Compound & Space group & Theory & Density [g cm⁻³] & Energy relative to the most stable decomposition products [meV atom⁻¹] & Density of states at the Fermi energy [per eV per atom] \\
\hline
Hf$_{17}$Ge$_{18}$ & P2$_{1}$, monoclinic & PBEsol & 11.34 & 41 & 0.32 \\